First-principles data

crystal	space group	method	volume [Å³ per atom]
spinel zinc orthostannate	Fd-3m	OFR2	11.5